Relaxed structures from a DFT study of N on O's site near the interface of amorphous HfO2 on amorphous InGaZn4O7

They can include metastable forms and reference structures, such as a clean host or a free molecule. Learned potentials proposed many of the starting structures, and made any amorphous part.

A periodic cell (Ga11Hf40In11NO156Zn44, charge +3), relaxed in r2SCAN:
263
Lattice="11 0 0 0 11 0 0 0 26.5684" pbc="T T T"
O 4.383 8.691 0.341
O 3.071 6.44 0.7
O 0.167 7.208 0.659
In 1.462 2.491 0.937
O 6.835 8.971 0.852
O 9.687 9.47 0.869
O 1.766 10.028 0.929
Zn 10.995 10.874 0.929
Zn 7.366 7.047 1.103
Zn 2.397 8.246 1.227
O 1.43 4.477 1.427
O 6.103 5.549 1.371
Zn 5.677 2.002 1.478
In 8.003 10.591 1.487
O 5.223 0.107 1.675
Zn 3.249 10.947 1.851
O 10.677 1.567 1.985
Zn 4.196 5.365 1.953
Zn 5.35 8.902 2.043
O 7.536 1.582 2.285
Zn 10.155 8.01 2.265
O 2.492 1.616 2.586
O 4.913 3.474 2.626
O 8.809 4.16 2.575
Ga 9.133 2.39 2.734
Zn 6.77 4.304 2.699
O 8.387 7.263 2.806
Zn 1.284 5.179 3.153
O 3.131 8.24 3.188
N 3.503 9.582 3.541
O 7.676 10.163 3.538
Zn 6.026 0.229 3.669
Zn 0.704 1.606 3.739
O 3.236 5.452 3.682
O 0.053 6.54 3.753
O 4.926 9.464 3.836
O 10.478 9.28 3.874
In 3.425 3.018 3.995
In 8.937 5.659 4.085
O 1.292 3.474 4.222
O 9.675 1.74 4.463
Zn 7.842 8.507 4.451
Zn 9.364 10.791 4.524
O 7.047 4.618 4.593
O 5.326 1.548 4.872
Ga 3.214 6.852 4.903
Ga 0.287 7.997 4.88
O 1.4 0.42 5.23
Ga 2.649 10.031 5.234
Zn 6.414 3.034 5.425
O 7.964 7.044 5.628
O 2.035 8.296 5.553
Zn 0.745 4.624 5.743
O 4.795 7.109 5.802
O 9.804 4.895 5.858
Zn 6.331 5.886 5.945
Zn 9.496 2.963 6.038
O 3.129 2.603 6.148
O 8.416 10.156 6.13
O 2.197 5.786 6.301
Ga 1.544 1.71 6.542
Zn 4.551 1.226 6.615
O 10.71 7.753 6.602
O 5.353 4.253 6.748
O 3.603 10.442 6.782
O 7.776 2.381 6.886
O 0.315 2.993 6.915
Zn 3.46 4.463 7.047
Ga 8.279 0.601 7.259
In 9.187 6.461 7.345
Zn 9.936 9.448 7.275
O 10.163 0.467 7.508
Zn 4.705 7.71 7.548
Zn 1.545 7.342 7.607
O 7.44 5.513 8.074
O 1.852 1.089 8.367
O 5.057 1.891 8.402
In 6.498 3.592 8.409
O 1.151 9.224 8.437
Ga 2.593 10.317 8.357
Zn 0.591 3.982 8.616
O 10.751 5.715 8.655
O 3.225 7.231 8.754
O 9.154 8.375 8.774
O 7.543 0.223 8.88
O 2.567 4.144 8.854
O 5.932 8.253 8.898
Ga 10.985 1.051 9.02
Zn 3.296 2.383 9.216
Zn 5.608 0.438 9.564
O 3.856 10.416 9.687
O 10.782 2.673 9.764
In 6.723 6.399 9.832
O 5.221 4.887 9.983
In 7.614 9.325 10.03
In 10.826 8.939 10.131
Zn 4.474 8.575 10.234
In 3.211 5.661 10.25
O 7.268 3.188 10.439
O 10.481 10.97 10.372
Ga 10.402 5.916 10.454
Zn 7.986 1.395 10.646
O 8.579 6.051 10.863
O 0.681 7.193 10.868
O 3.846 2.062 11.061
O 6.704 0.045 11.173
Zn 5.484 3.431 11.364
O 6.64 7.832 11.35
O 9.121 8.982 11.517
O 3.791 7.22 11.601
Zn 10.83 2.579 11.688
Zn 8.523 4.285 11.7
O 10.592 4.561 11.716
In 3.383 0.036 11.792
O 1.636 9.954 11.994
O 2.459 4.804 12.109
Zn 2.06 8.074 12.085
O 4.793 9.544 12.078
Zn 9.691 10.731 12.187
O 9.128 1.649 12.259
Zn 2.61 2.875 12.315
Zn 8.255 7.431 12.522
Ga 5.173 7.9 12.787
O 1.072 1.842 12.972
Zn 0.685 5.473 13.089
Zn 6.207 10.774 13.053
O 5.223 3.943 13.183
O 4.248 0.642 13.597
O 8.275 4.122 13.606
Zn 3.608 4.965 13.747
O 6.379 6.843 13.685
O 1.446 7.212 13.689
Zn 1.047 10.889 13.793
O 6.707 1.626 13.916
Ga 8.407 2.297 13.921
O 9.505 6.717 13.871
O 10.236 10.013 13.892
Zn 6.534 4.95 14.197
O 3.064 3.022 14.307
Zn 10.745 8.144 14.28
O 7.14 9.541 14.277
O 0.056 4.34 14.647
O 4.474 8.325 14.636
Hf 4.974 2.239 14.75
Hf 1.224 2.732 15.037
O 2.197 9.79 14.984
Zn 4.124 10.287 15.069
O 9.433 1.515 15.212
Hf 9.368 5.3 15.373
O 3.137 5.773 15.417
Hf 2.545 7.734 15.425
Hf 8.744 10.314 15.364
Hf 6.547 7.812 15.594
O 1.027 0.918 15.654
O 7.395 5.902 15.766
O 5.249 3.884 15.976
O 0.633 7.87 16.11
O 4.807 0.825 16.216
O 8.335 3.751 16.248
O 8.471 8.369 16.161
O 7.603 0.469 16.566
O 10.289 9.991 16.599
O 1.988 3.357 16.8
Hf 1.332 10.331 16.939
O 5.379 6.598 17.021
O 5.812 9.16 16.963
Hf 8.846 2.049 17.244
Hf 3.501 4.713 17.17
O 9.888 6.04 17.178
O 2.913 8.788 17.205
Hf 6.73 4.702 17.441
Hf 10.124 8.06 17.478
Hf 5.94 0.102 17.76
O 2.048 0.727 18.12
O 10.359 3.518 18.102
Hf 4.5 7.963 18.226
O 10.273 1.018 18.315
O 3.034 6.27 18.347
O 7.35 2.866 18.35
O 4.979 4.247 18.499
Hf 1.012 2.335 18.562
O 0.364 9.409 18.673
O 7.758 5.827 18.796
O 8.794 8.683 18.944
O 7.595 0.313 19.043
O 4.809 9.895 19.022
O 2.409 3.832 19.236
Hf 9.656 5.125 19.216
O 5.179 1.505 19.27
O 0.372 6.875 19.379
Hf 9.449 10.612 19.616
O 5.702 7.442 19.856
Hf 4.258 3.232 20.121
Hf 1.922 5.695 20.126
Hf 7.733 7.692 20.33
Hf 7.298 2.007 20.357
O 8.739 3.656 20.41
Hf 1.123 8.773 20.406
O 0.739 2.003 20.556
O 2.828 7.598 20.65
O 2.46 10.312 20.628
Hf 4.418 10.984 20.613
O 0.046 4.683 20.762
O 9.078 1.142 20.875
O 9.075 6.415 20.96
O 5.977 3.448 21.116
O 10.956 10.351 21.107
O 3.666 5.032 21.204
O 3.411 1.683 21.251
O 8.438 9.521 21.333
O 6.251 0.518 21.457
Hf 10.117 2.752 21.582
Hf 4.759 7.404 21.699
Hf 1.661 0.708 21.921
O 4.781 9.458 21.934
O 0.021 8.004 22.127
O 6.787 7.996 22.204
O 1.49 5.973 22.35
Hf 10.318 5.905 22.479
O 7.903 2.536 22.675
O 5.798 5.91 22.704
Hf 6.67 10.049 22.731
Hf 9.973 9.888 22.912
O 10.909 1.186 22.983
O 1.86 3.299 23.046
Hf 6.615 4.1 22.968
O 1.671 9.758 23.112
O 10.378 3.96 23.216
Hf 3.072 4.743 23.161
O 3.652 7.311 23.408
O 8.354 5.521 23.451
Hf 1.633 7.75 23.507
O 8.346 10.903 23.585
O 4.711 3.514 23.656
O 2.412 0.997 23.889
O 8.891 8.31 23.881
Hf 7.198 7.088 24.126
O 5.745 0.602 24.255
Hf 0.591 2.523 24.523
Hf 7.817 1.56 24.615
O 0.073 6.742 24.555
O 6.019 8.883 24.559
O 10.838 9.7 24.841
Hf 4.054 1.96 24.867
Zn 9.183 4.199 24.921
O 2.605 5.708 24.91
O 7.232 3.621 24.964
O 9.573 2.146 25.123
Hf 1.87 10.457 25.181
O 5.702 6.19 25.32
O 2.262 8.412 25.343
Hf 4.023 7.221 25.54
O 2.425 2.948 25.68
Hf 9.929 8.095 25.712
O 0.001 4.164 25.76
O 3.74 0.131 25.902
O 8.295 6.939 25.966
Hf 5.618 10.261 26.001
O 0.787 0.998 26.054
Zn 5.988 4.464 26.233
O 7.318 0.403 26.271
O 5.119 2.723 26.391
Hf 1.169 5.649 26.362

A periodic cell (Ga11Hf40In11NO156Zn44, charge +4, net moment 1 μB), relaxed in r2SCAN:
263
Lattice="11 0 0 0 11 0 0 0 26.5684" pbc="T T T"
O 4.367 8.658 0.356
O 3.045 6.448 0.641
O 0.153 7.178 0.556
O 6.846 8.935 0.667
O 9.733 9.434 0.835
In 1.413 2.507 0.9
Zn 7.335 7.038 1.036
Zn 2.409 8.261 1
Zn 0.082 10.808 0.988
O 6.118 5.521 1.335
O 1.368 4.481 1.435
Zn 3.252 0.018 1.501
O 5.158 0.012 1.548
O 1.713 9.895 1.507
In 8.033 10.511 1.451
Zn 5.784 1.868 1.551
Zn 4.266 5.506 1.93
O 10.717 1.565 1.971
Zn 10.207 7.891 2.163
Zn 5.567 9.109 2.173
O 7.635 1.396 2.458
O 2.517 1.576 2.504
O 4.998 3.44 2.602
O 8.73 4.07 2.671
Zn 6.755 4.346 2.745
O 8.453 7.171 2.674
Ga 9.188 2.33 2.78
Zn 1.478 5.222 3.16
O 7.187 9.804 3.243
O 3.313 5.796 3.558
Zn 0.84 1.765 3.691
O 0.066 6.519 3.651
O 4.463 8.643 3.702
In 3.661 2.703 3.958
O 10.173 9.171 4.001
In 9.024 5.669 4.05
Zn 6.778 0.343 4.33
O 1.643 3.513 4.254
Zn 8.164 8.567 4.259
O 9.931 1.888 4.495
N 4.409 9.73 4.502
O 7.03 4.936 4.617
Ga 0.299 7.946 4.814
O 2.087 8.359 4.795
O 5.663 1.808 4.923
Zn 10 10.91 4.878
Ga 3.301 6.902 4.985
O 1.088 0.162 5.265
O 5.419 9.844 5.345
Ga 2.623 10.067 5.292
Zn 6.628 3.348 5.497
O 8.19 7.214 5.608
O 8.188 10.814 5.641
O 3.15 1.648 5.771
Zn 0.946 4.589 5.752
O 9.965 4.961 5.841
Zn 6.502 6.228 5.986
Zn 9.611 3.065 6.069
O 4.742 6.975 6.161
O 2.207 5.93 6.282
Ga 1.507 1.514 6.538
O 10.942 7.813 6.615
Zn 4.79 1.87 6.678
O 0.463 2.955 6.889
O 5.165 4.027 6.864
O 7.912 2.578 6.99
Zn 5.011 8.707 7.049
O 3.312 9.787 6.985
Ga 8.267 0.716 7.197
In 9.297 6.537 7.306
Zn 3.783 5.369 7.434
O 10.154 0.35 7.454
Zn 10.341 9.398 7.6
O 7.4 5.599 7.883
Zn 1.462 7.132 7.876
O 1.792 0.968 8.391
O 5.099 1.874 8.546
In 6.513 3.642 8.47
Ga 2.507 10.199 8.539
Zn 0.663 3.944 8.629
O 10.85 5.74 8.63
O 5.964 8.467 8.692
O 1.052 9.126 8.733
O 7.554 0.246 8.789
O 3.206 6.871 8.757
O 9.191 8.315 8.76
O 2.583 4.102 8.902
Ga 10.925 1.014 9.018
Zn 3.318 2.389 9.232
Zn 5.613 0.368 9.603
In 6.689 6.486 9.638
O 10.699 2.656 9.699
O 3.844 10.35 9.776
In 7.679 9.344 9.916
O 5.267 4.902 9.975
Zn 4.616 8.522 10.194
O 10.226 0 10.35
O 7.273 3.173 10.443
In 3.205 5.567 10.383
Ga 10.352 5.929 10.413
Zn 8.05 1.391 10.544
In 10.902 9.022 10.522
O 8.514 6.062 10.763
O 0.606 7.135 11.008
O 6.795 0.018 11.137
O 3.83 2.042 11.091
O 6.511 7.881 11.137
Zn 5.49 3.412 11.378
O 10.522 4.536 11.648
O 3.811 7.249 11.594
O 9.026 8.965 11.562
Zn 10.773 2.564 11.657
Zn 8.477 4.3 11.655
In 3.336 0.002 11.818
O 1.558 9.869 11.9
Zn 2.099 7.997 12.134
O 2.387 4.784 12.169
O 4.82 9.601 12.157
O 9.067 1.673 12.27
Zn 2.58 2.843 12.327
Zn 9.421 10.753 12.266
Zn 8.189 7.388 12.465
Ga 5.155 7.929 12.787
O 1.025 1.795 12.922
Zn 6.22 10.803 13.024
Zn 0.541 5.503 13.065
O 5.161 3.982 13.18
O 4.118 0.666 13.619
O 8.218 4.14 13.561
O 6.487 6.931 13.563
O 1.416 7.19 13.717
Zn 3.524 4.941 13.799
O 9.523 6.671 13.81
Zn 0.979 10.876 13.784
O 6.629 1.642 13.878
Ga 8.335 2.323 13.922
O 10.189 9.996 13.873
Zn 6.499 5.01 14.096
O 2.99 3.018 14.314
Zn 10.7 8.128 14.298
O 7.117 9.582 14.287
O 10.971 4.3 14.609
O 4.465 8.264 14.623
Hf 4.901 2.232 14.755
O 2.166 9.755 14.925
Hf 1.14 2.701 15.008
Zn 4.089 10.263 15.044
O 9.386 1.52 15.188
Hf 9.31 5.287 15.344
Hf 2.512 7.711 15.432
Hf 8.721 10.319 15.377
O 3.076 5.753 15.455
O 0.98 0.877 15.618
Hf 6.534 7.825 15.578
O 7.32 5.888 15.694
O 5.136 3.854 16.001
O 0.606 7.87 16.117
O 8.457 8.342 16.128
O 4.764 0.804 16.201
O 8.255 3.74 16.203
O 7.567 0.473 16.56
O 10.256 9.974 16.606
O 1.881 3.328 16.776
O 5.793 9.158 16.943
Hf 1.301 10.308 16.919
O 5.377 6.608 17.011
O 9.831 6.022 17.146
Hf 8.787 2.066 17.233
Hf 3.414 4.662 17.183
O 2.896 8.803 17.176
Hf 6.657 4.706 17.408
Hf 10.103 8.03 17.487
Hf 5.902 0.095 17.743
O 1.986 0.725 18.09
O 10.287 3.513 18.076
Hf 4.47 7.949 18.207
O 10.213 1.017 18.299
O 7.293 2.868 18.335
O 2.989 6.269 18.319
Hf 0.945 2.326 18.532
O 4.927 4.26 18.501
O 0.339 9.393 18.661
O 7.705 5.811 18.762
O 8.748 8.675 18.92
O 7.546 0.302 19.037
O 4.779 9.883 19
O 2.361 3.831 19.188
Hf 9.591 5.112 19.198
O 5.146 1.499 19.255
O 0.306 6.854 19.336
Hf 9.402 10.603 19.583
O 5.66 7.43 19.834
Hf 4.218 3.233 20.105
Hf 1.869 5.692 20.095
Hf 7.243 1.987 20.348
Hf 7.682 7.692 20.314
O 8.682 3.633 20.399
Hf 1.089 8.771 20.399
O 0.671 2.009 20.533
O 2.783 7.585 20.606
O 2.411 10.32 20.555
Hf 4.371 10.979 20.579
O 10.986 4.673 20.75
O 9.024 1.112 20.875
O 9.02 6.407 20.936
O 5.925 3.423 21.119
O 10.905 10.343 21.08
O 3.349 1.684 21.194
O 3.611 5.019 21.18
O 8.382 9.499 21.306
O 6.19 0.505 21.464
Hf 10.046 2.734 21.578
Hf 4.704 7.38 21.669
Hf 1.611 0.71 21.846
O 4.712 9.444 21.895
O 10.97 7.991 22.109
O 6.721 7.982 22.192
O 1.446 5.969 22.317
Hf 10.271 5.881 22.446
O 7.862 2.513 22.673
O 5.726 5.878 22.684
Hf 6.551 10.033 22.748
Hf 9.862 9.869 22.845
O 10.884 1.153 22.976
O 1.798 3.315 23.034
Hf 6.572 4.072 22.967
O 1.709 9.721 23.008
Hf 3.039 4.733 23.143
O 10.324 3.936 23.216
O 8.285 5.482 23.403
O 3.592 7.323 23.367
Hf 1.567 7.718 23.497
O 8.259 10.87 23.584
O 4.662 3.482 23.674
O 2.424 1.008 23.796
O 8.803 8.294 23.855
Hf 7.139 7.042 24.098
O 5.668 0.527 24.273
Hf 0.556 2.508 24.496
O 0.009 6.697 24.509
O 5.848 8.781 24.549
Hf 7.788 1.534 24.635
O 10.829 9.623 24.72
Hf 4.043 1.935 24.896
Zn 9.145 4.185 24.916
O 2.564 5.741 24.862
O 7.202 3.584 24.966
Hf 1.813 10.46 24.962
O 9.553 2.101 25.113
O 5.657 6.108 25.3
O 2.233 8.463 25.338
Hf 4.056 7.253 25.469
O 2.394 2.928 25.66
Hf 9.874 8.057 25.654
O 10.975 4.115 25.756
O 3.599 0.078 25.917
O 8.283 6.846 25.902
O 0.806 0.897 26.047
Hf 5.569 10.21 26.029
O 7.269 0.429 26.305
Zn 5.947 4.387 26.252
Hf 1.159 5.612 26.339
O 5.128 2.606 26.437

A periodic cell (Ga11Hf40In11NO156Zn44, charge +5), relaxed in r2SCAN:
263
Lattice="11 0 0 0 11 0 0 0 26.5684" pbc="T T T"
O 4.404 8.688 0.349
O 3.066 6.474 0.631
O 0.18 7.178 0.56
O 6.907 8.948 0.585
O 9.764 9.425 0.833
In 1.436 2.502 0.88
Zn 7.338 7.03 0.999
Zn 2.396 8.274 0.969
Zn 0.099 10.811 0.957
O 6.106 5.53 1.334
O 1.435 4.475 1.401
In 8.073 10.522 1.399
Zn 3.271 0.023 1.459
O 5.182 0.045 1.516
Zn 5.762 1.896 1.511
O 1.725 9.913 1.484
O 10.714 1.569 1.946
Zn 4.234 5.469 1.898
Zn 10.191 7.864 2.143
Zn 5.639 9.148 2.073
O 7.645 1.392 2.459
O 2.518 1.562 2.503
O 4.975 3.44 2.59
O 8.704 4.061 2.683
Zn 6.729 4.348 2.734
O 8.436 7.173 2.66
Ga 9.202 2.334 2.771
Zn 1.411 5.19 3.127
O 7.199 9.799 3.192
O 4.218 9.018 3.425
O 3.27 5.713 3.547
Zn 0.829 1.721 3.657
O 0.014 6.467 3.658
In 3.617 2.741 3.948
O 10.17 9.156 4.027
In 8.958 5.665 4.054
Zn 6.867 0.453 4.178
O 1.563 3.486 4.218
Zn 8.156 8.574 4.246
O 9.928 1.854 4.488
N 4.223 9.736 4.468
O 6.968 4.939 4.613
Ga 0.231 7.88 4.827
O 2.05 8.216 4.843
O 5.646 1.788 4.901
Zn 9.981 10.889 4.917
Ga 3.194 6.695 5.046
O 5.249 10.032 5.038
O 1.077 0.116 5.338
Ga 2.47 9.902 5.43
Zn 6.583 3.346 5.48
O 8.164 7.207 5.587
O 8.126 10.818 5.59
Zn 0.815 4.509 5.706
O 3.123 1.783 5.807
O 9.875 4.92 5.852
Zn 6.454 6.247 5.985
O 4.721 7.057 5.979
Zn 9.543 3.011 6.069
O 2.139 5.76 6.311
Ga 1.498 1.522 6.547
O 10.909 7.771 6.635
Zn 4.805 1.813 6.663
O 0.392 2.913 6.91
O 5.139 4.006 6.855
O 7.85 2.538 6.987
O 3.297 9.694 7.056
Ga 8.191 0.665 7.178
In 9.228 6.511 7.314
O 10.085 0.304 7.44
Zn 3.612 5.05 7.456
Zn 4.443 8.103 7.563
Zn 10.302 9.358 7.645
O 7.341 5.601 7.893
Zn 1.352 7.047 7.9
O 1.758 0.965 8.398
O 5.074 1.873 8.539
In 6.496 3.645 8.468
Zn 0.609 3.914 8.639
O 10.833 5.723 8.624
O 3.187 6.806 8.598
Ga 2.481 10.216 8.594
O 9.116 8.26 8.727
O 1.032 9.119 8.748
O 7.505 0.181 8.776
O 5.876 8.335 8.814
O 2.545 4.079 8.946
Ga 10.862 1.002 8.989
Zn 3.3 2.351 9.261
Zn 5.628 0.376 9.591
O 10.649 2.632 9.705
In 6.693 6.479 9.71
O 3.829 10.409 9.814
O 5.249 4.905 9.984
In 7.733 9.33 9.953
O 10.185 10.975 10.324
O 7.266 3.171 10.438
In 3.223 5.617 10.375
Ga 10.373 5.934 10.426
Zn 4.765 8.691 10.394
Zn 8.038 1.395 10.575
In 10.981 9.044 10.592
O 8.537 6.037 10.765
O 0.695 7.114 10.94
O 3.834 2.059 11.113
O 6.804 10.997 11.148
O 6.613 7.895 11.243
Zn 5.495 3.416 11.388
O 10.557 4.534 11.65
O 3.855 7.272 11.578
O 9.104 8.937 11.575
Zn 10.781 2.553 11.664
Zn 8.497 4.293 11.672
In 3.328 0.046 11.867
O 1.584 9.865 11.912
O 2.421 4.822 12.165
Zn 2.145 7.993 12.155
O 4.813 9.603 12.201
O 9.077 1.668 12.283
Zn 2.579 2.888 12.326
Zn 9.418 10.748 12.277
Zn 8.199 7.393 12.514
O 1.055 1.788 12.912
Ga 5.16 7.927 12.868
Zn 0.571 5.5 13.074
Zn 6.238 10.813 13.056
O 5.183 3.977 13.185
O 8.236 4.138 13.571
O 6.464 6.895 13.626
O 4.153 0.656 13.652
O 1.425 7.2 13.712
Zn 3.565 4.953 13.799
O 9.531 6.673 13.823
Zn 0.972 10.893 13.829
O 6.65 1.646 13.887
Ga 8.357 2.325 13.948
O 10.202 9.999 13.876
Zn 6.513 4.979 14.155
O 3.014 3.027 14.308
Zn 10.71 8.13 14.308
O 7.148 9.561 14.274
O 10.995 4.308 14.609
O 4.463 8.283 14.654
Hf 4.923 2.243 14.764
O 2.161 9.759 14.943
Hf 1.171 2.72 15.017
Zn 4.089 10.271 15.098
O 9.413 1.508 15.198
Hf 9.335 5.286 15.364
O 3.098 5.765 15.444
Hf 8.737 10.31 15.387
Hf 2.506 7.714 15.456
O 1.005 0.901 15.635
Hf 6.553 7.818 15.61
O 7.358 5.89 15.732
O 5.178 3.881 15.987
O 0.606 7.816 16.116
O 4.774 0.83 16.222
O 8.281 3.727 16.196
O 8.47 8.345 16.152
O 7.577 0.475 16.548
O 10.293 9.957 16.59
O 1.908 3.352 16.775
O 5.796 9.175 16.941
Hf 1.323 10.339 16.949
O 5.388 6.621 17.018
Hf 8.807 2.058 17.243
Hf 3.441 4.687 17.178
O 9.843 6.018 17.171
O 2.898 8.829 17.187
Hf 6.684 4.711 17.424
Hf 10.129 8.033 17.503
Hf 5.921 0.112 17.748
O 2.027 0.754 18.103
O 10.301 3.511 18.082
Hf 4.481 7.969 18.214
O 10.254 1.009 18.281
O 7.321 2.893 18.341
O 2.998 6.291 18.3
Hf 0.97 2.35 18.532
O 4.946 4.271 18.493
O 0.358 9.413 18.667
O 7.717 5.837 18.781
O 8.767 8.697 18.922
O 7.586 0.341 19.016
O 4.804 9.9 19.005
O 2.383 3.853 19.184
Hf 9.607 5.12 19.202
O 5.173 1.516 19.256
O 0.332 6.883 19.335
Hf 9.429 10.618 19.584
O 5.672 7.438 19.826
Hf 4.237 3.247 20.101
Hf 1.891 5.711 20.087
Hf 7.265 2.005 20.349
Hf 7.698 7.687 20.293
O 8.701 3.655 20.405
Hf 1.112 8.785 20.402
O 0.692 2.027 20.528
O 2.812 7.603 20.59
O 2.435 10.335 20.555
Hf 4.396 10.996 20.583
O 0.012 4.69 20.742
O 9.051 1.132 20.867
O 9.053 6.425 20.924
O 5.946 3.448 21.107
O 10.926 10.359 21.079
O 3.371 1.702 21.192
O 3.634 5.041 21.169
O 8.394 9.521 21.311
O 6.222 0.518 21.453
Hf 10.069 2.751 21.575
Hf 4.724 7.396 21.665
Hf 1.631 0.729 21.836
O 4.75 9.456 21.886
O 10.986 8.008 22.112
O 6.752 7.974 22.169
O 1.47 5.992 22.307
Hf 10.295 5.896 22.435
O 7.881 2.528 22.659
O 5.729 5.896 22.702
Hf 6.61 10.027 22.709
Hf 9.891 9.889 22.848
Hf 6.594 4.095 22.95
O 10.903 1.167 22.972
O 1.816 3.333 23.021
O 1.722 9.735 23.001
Hf 3.06 4.75 23.129
O 10.343 3.955 23.212
O 8.302 5.502 23.377
O 3.611 7.361 23.364
Hf 1.587 7.734 23.495
O 8.285 10.885 23.585
O 4.681 3.501 23.654
O 2.446 1.022 23.78
O 8.817 8.314 23.86
Hf 7.16 7.054 24.089
O 5.688 0.568 24.262
Hf 0.567 2.532 24.484
O 0.035 6.706 24.509
O 5.878 8.809 24.515
Hf 7.808 1.562 24.61
O 10.851 9.631 24.723
O 2.593 5.762 24.849
Hf 4.058 1.957 24.864
O 7.218 3.612 24.95
Zn 9.157 4.216 24.916
Hf 1.832 10.479 24.949
O 9.568 2.125 25.105
O 5.686 6.149 25.311
O 2.253 8.483 25.338
Hf 4.079 7.281 25.461
O 2.403 2.947 25.638
Hf 9.894 8.057 25.644
O 10.985 4.134 25.754
O 3.62 0.097 25.898
O 8.323 6.815 25.889
O 0.821 0.913 26.033
Hf 5.598 10.246 25.977
Zn 5.96 4.413 26.23
O 7.284 0.471 26.294
Hf 1.185 5.619 26.315
O 5.125 2.648 26.415
